DFT results

When an ordered monolayer of the amine C10H6F17N (R-NH2 → RNH2*, R = 1H,1H,2H,2H-perfluorodecyl) on bare CoSi2(111), ending in a Si-Co-Si trilayer (3.28 molecules per nm², 2 per cell) is calculated with r2SCAN+rVV10 on rev-vdW-DF2 geometries (remark: not checked against measurements), the ΔE_rxn per molecule (vs uncoated surface + gas, negative if favourable) is -1.73 eV and the work function of the unfunctionalized surface is 5.34 eV.
We ran ωB97M-V/C-PCM//B3LYP-D4 on Hf-N scission by HF2⁻ at an oxidized Hf nitride surface (aqueous, cluster model Hf(OH)3-NHHf(OH)3) (3 further explicit waters, etchant at 1 mol/L, a path on which the metal first binds the new group) (remark: this method missed its lab check; rough, as its top isn't a saddle; the metal has fewer neighbors than in many solids, so may react far more easily than its film; the metal may hold too few waters; ωB97M-V's barriers on metals are below measured ones; forms with a further bridge, which can be much lower, were left out) and found that its Gibbs free energy of activation ΔG‡ at 25 °C for the greatest climb from the reactants or any previously reached minimum is 64.8 kJ/mol and its log10 of the reaction rate per bond in 1/s from the Eyring equation at 25 °C with 1 M etchant is 1.4.
We ran DFT-HSE06 on a N dopant on an O site next to a Mg dopant on an Al site (N_{O}–Mg_{Al}) in theta-Al2O3 (space group C2/m, no. 12) (in its lowest form at each charge) (remark: the pair may not be bound; not checked against measurements) and found that its relaxation volume of the defect with charge -1, electron chemical potential at the VBM is 7.9 Å³ and its ΔV_rel (q = -1, E_F = E_C) is 0.6 Å³.
When an O atom (bonded to 2 In and 2 Zn; 3.37 Å from the defect) at an O vacancy holding two H (charge 0; as two H on metals; the missing O was bonded to 4 In; nearest metals In at 2.2 Å, In at 2.3 Å, In at 2.4 Å, In at 2.8 Å and Zn at 3.0 Å) in amorphous mixed oxide of indium, gallium and zinc in the atomic proportions 2:1:3 is calculated with DFT-r2SCAN (remark: not checked against measurements; a learned potential made the glass; with the core hole its sign may differ), the initial-state O 1s core-level binding energy shift relative to the O average in the defect-free film is -0.01 eV and the change in the atom's initial-state O 1s binding energy on introducing the defect is 0.19 eV.
When (001)-oriented polar orthorhombic Hf0.5Zr0.5O2 (space group Pca2_1) between short-circuited (110)-oriented molybdenum electrodes (8 cation planes thick, ordered alloy, bcc Mo strained to fit the film, abrupt single-domain model, polarization counted from cubic fluorite, with Pt in place of the metal of the electrode's first plane at its top interface, polarized toward the top interface) is calculated with RPBE on r2SCAN+rVV10 geometries (remark: not checked against measurements; an electrode reconstructed), the out-of-plane electric field in the film (negative when opposite to the polarization) is 7.5 MV/cm.
When F on O's site in amorphous In-Ga-Zn oxide (In:Ga:Zn = 3:1:1) (at an O site originally bonded to Zn at 2.07 Å, In at 2.12 Å, In at 2.16 Å, In at 2.22 Å) is calculated with DFT-HSE06 (remark: a learned potential made the glass; not checked against measurements; one site in one model), the Fermi level, counted upwards from the conduction band minimum, at which the ion takes two electrons and parts into a neutral O vacancy and a distant ion (charge +1) is 0.69 eV.
When a S dopant on an As site next to a C dopant on an As site (S_{As}–C_{As}) in cubic GaAs (charge 0, atom: C with 4 Ga at 2.02 to 2.06 Å, part of the defect) is calculated with PBEsol ΔSCF on r2SCAN geometries (remark: such values missed their lab check; one k-point can split like atoms by about 0.3 eV), the C 1s binding energy minus that of carbon substituting for arsenic in charge state -1 is 0.28 eV.
We ran DFT-r2SCAN on an O atom (bonded to 2 In, 1 Ga and 1 Zn; to 2 In and 1 Zn without the defect; 2.61 Å from the defect) at interstitial H (charge -1; as H on metal; nearest metals Zn at 1.7 Å, In at 1.8 Å, Ga at 2.8 Å, In at 3.3 Å and In at 3.4 Å) in amorphous In-Ga-Zn oxide (In:Ga:Zn = 4:1:1) (remark: such values missed their lab check; a learned potential made the glass; usually not the lowest form at this charge) and found that its C_Q(¹⁷O) is 1.13 MHz and its quadrupolar asymmetry parameter η_Q is 0.78.
We ran DD-r2SCAN on Sn on Ga's site next to a vacancy of Zn in InGaZnO4 (space group P2/m) (with its cations ordered, net spin 1 μB at charge +2 and 0 μB at charge +1) (remark: one charge is never the lowest (negative U); from an extrapolated curve; such barriers missed their lab check, and real ones can be far lower) and found that its height of the crossing point above the initial-state minimum in the configuration coordinate diagram, hole capture at q = +1 is 0.01 eV.
We ran PBE0-D3(BJ)//ωB97X-D3(BJ) on the reactant complex of the gas-phase protolysis ZrCl4 + (CH3)3CNH2 → Zr((CH3)3CNH)Cl3 + HCl (singlet) (remark: not checked against measurements) and found that its 298 K enthalpy referenced to the isolated reactants is -95.3 kJ/mol.
We ran LAK ΔSCF on r2SCAN geometries on a Hf atom (bonded to 7 O at 2.08 to 2.22 Å; 1.9 Å from the defect's centre; 5.1 Å into the monoclinic HfO2(010) from the electrode's outer plane) at an O vacancy (4.1 Å into the monoclinic HfO2(010) from the electrode's outer plane) in a stack of Pt(111)/monoclinic HfO2(010)/Pt(111) stack (remark: atoms' shifts narrowly missed their lab check; one small model of the interface; atoms move off their sites; the defect has rebonded away from its first site; the oxide's binding energies are probably too high) and found that its Hf 4f binding energy relative to gas-phase HfF4 (solid referenced to the Fermi level, gas to the vacuum level) is -8.36 eV.
When Ta on Ni's site in NiSi2 (space group Fm-3m) (rich limits set by the pure elements or spontaneous vacancies, ignoring other compounds) is calculated with PBEsol on r2SCAN geometries (remark: not checked against measurements), the defect formation energy of dissolved Ta, Ni-rich chemical potentials, bulk Ta reference is 2.97 eV and the defect formation energy of dissolved Ta, Si-rich chemical potentials, bulk Ta reference is 1.62 eV.